- NbWSn2S8 (space group Pmm2): PBE+D3(BJ) DOS near E_F (about ±0.4 eV) 0.390 states/eV per atom